With PET-OMat-S (machine-learned potential), we obtain for RhIr2Te6 (110) (No. 12) (7.9 Å film) a surface formation energy of 0.8 J/m². With HISS, we obtain for LaZnGa3 (001) (No. 11) (11.4 Å film) (remark: doubtful: it includes the strain energy of another functional's geometry) a surface formation energy of 0.9 J/m². Calculations on Cr-site Pb in C15 NbCr2 (1 in 16) with r2SCAN-L yield an electronic DOS in a window of about ±0.4 eV centered on the Fermi energy of 1.002 states/eV per atom. With r2SCAN meta-GGA, we obtain for a neutral Sn-on-Ge antisite defect (site 1 of 4) in ordered Sn0.125Ge0.875 (No. 115) (32-atom cell) a theoretical E_LUMO − E_HOMO of 0.000 eV.